Computed values

[r²SCAN] Zr2Ru5ZnB2 (P4/mbm): interband ε_2 at 3 eV = 21, interband ε_2 at 5 eV = 12
[r²SCAN] Hf3PSe3 (I4132): per-atom electron population of the occupied Hf(5d) states = 3.0, per-atom electron population of the occupied P(3p) states = 3.7, occupied P 3p band centre relative to the VBM = -4.93 eV, per-atom electron population of the occupied Se(4p) states = 4.5, occupied Se 4p band centre relative to the VBM = -3.95 eV
[r²SCAN+rVV10] SrIn2P2 (strontium indium phosphide) (P21/m): Bader partial charge averaged over Sr sites = 1.47 e, Bader partial charge averaged over In sites = 0.60 e, Bader partial charge averaged over P sites = -1.34 e
[r²SCAN] La3PdAu3 (Imm2): main component V_zz of the EFG tensor at Pd = 12.0 ×10²¹ V/m², electric field gradient asymmetry η at the palladium nucleus = 0.25, magnitude of e²qQ/h at the Pd site = 191 MHz, frequency of the uppermost Pd NQR line = 56.5 MHz
[HSE] WN2 (tungsten nitride) (Fd-3m): calculated lowest direct bandgap = 1.40 eV, calculated band gap with SOC = 1.34 eV, calculated direct gap E_g,dir with spin-orbit coupling included = 1.34 eV
[r²SCAN] Sr2HfZrO6 (strontium hafnium zirconium oxide) (Fm-3m): main component V_zz of the EFG tensor at Sr = 0.00 ×10²¹ V/m², main component V_zz of the EFG tensor at Hf = 0.00 ×10²¹ V/m², main component V_zz of the EFG tensor at Zr = 0.00 ×10²¹ V/m², main component V_zz of the EFG tensor at O = -1.93 ×10²¹ V/m², electric field gradient asymmetry η at the oxygen nucleus = 0.00, magnitude of e²qQ/h at the O site = 1.19 MHz
[r²SCAN] Au3Ge2 (Cmcm): Bader partial charge averaged over Au sites = -0.33 e, Bader partial charge averaged over Ge sites = 0.49 e
[r²SCAN] intermetallic Sc2Ni2Sn (Cmmm): unscreened Drude ħω_p = 4.79 eV, minimum Drude plasma frequency over polarization directions = 3.05 eV, ħω of the lowest plasmon = 14.04 eV, −Re(ε)/Im(ε) at a wavelength of 633 nm = 0.04, percentage of solar radiation absorbed by an opaque slab = 42 %, light transmittance τ_v of a 10 nm layer = 30 %